First-principles data

Ca3BiP [Pm-3m]
functional: r2SCAN+rVV10
net magnetic moment: 0.00 μB per atom